interstitial H in non-crystalline In-W oxide of metal ratio In:W = 5:1 (O-site average, CN(O–In) = 2) was studied in DFT (r2SCAN) (remark: a learned potential made the glass; not checked against measurements), where its energy relative to the average O site (charge +1) equals 0.04 eV.